Computed values

With r2SCAN+rVV10, we obtain for a free-standing (011) slab of polar orthorhombic (Pca21) ZrO2 with 8 cation layers (polar axis: c, positive face: 1 × (O → N) per cell, negative face: 1 × (O → F) per cell, cell area: 38 Å²) (remark: not checked against measurements) an avg. bond length (cation layer no. 7 from the +P surface) of 2.149 angstrom and an avg. bond length (cation layer no. 8 from the +P surface) of 2.087 angstrom.